Formula; Symmetry; Theory; Remark; Result
Ag5Sr; P6/mmm, no. 191; r2SCAN; metallic, and in good metals electrons carry most of the heat; "electron thermal conductivity ke at 300 K (WF law) 94 W/(m·K); B/G ratio 2.94; longitudinal elastic wave velocity (vl) 3.57 km/s; shear wave velocity 1.72 km/s; mean sound speed 1.94 km/s; Debye temperature (ΘD) 207 K; κph,min 0.50 W/(m·K)"
ZnPtSr2; R3m, no. 160; r2SCAN+rVV10; metallic, and in good metals electrons carry most of the heat; "κe at 300 K (Wiedemann–Franz, r2SCAN) 49 W/(m·K); B/G ratio 2.63; longitudinal elastic wave velocity (vl) 2.81 km/s; shear wave velocity 1.41 km/s; mean sound speed 1.58 km/s; Debye temperature (ΘD) 148 K; κph,min 0.31 W/(m·K)"